Calculations on a Cl atom (bonded to 3 Rh of the surface) of the adsorbed product of the step SiCl4 → SiCl3* + Cl* on adsorbate-free Rh(111) (coverage 1.01 per nm²) with PBEsol ΔSCF on r2SCAN+rVV10 geometries (remark: not checked against measurements; the product may have lower forms) yield a Cl 2p3/2 binding energy shift relative to Cl bonded to Si in gas-phase SiCl<sub>4</sub> (work function of the adsorbate-free surface added) of -2.71 eV.
With PBEsol ΔSCF on r2SCAN+rVV10 geometries, we obtain for a Cl atom (bonded to Zr, and to Cu of the surface; one of 4 alike) of intact adsorbed ZrCl4 on adsorbate-free Cu(100) (coverage 0.99 per nm²) (remark: not checked against measurements) a Cl 2p3/2 binding energy shift relative to Cl bonded to Zr in gas-phase ZrCl<sub>4</sub> (work function of the adsorbate-free surface added) of -2.69 eV.